{"compound": "bare Pnma-NiSi(010) (shortest cell edge along b)", "system": "Ta atom (bonded to 5 F, and to Ni of the surface) of intact adsorbed TaF5, θ = 0.89 nm⁻²", "method": "r²SCAN on r²SCAN+rVV10 geometries", "remark": "the thin slab distorts; the surface is metastable, as it has a lower form; partly dissociated, with a bond stretched by over 18%; at best metastable, as a reacted form is lower", "Bader atomic charge q(Ta) in the electronic ground state [e]": 2.80, "net Bader charge of the core-ionized tantalum atom, core-hole charge included [e]": 2.39, "Bader electron gain ΔN of the adsorbate in response to core ionization (overestimates the transferred charge)": 1.18}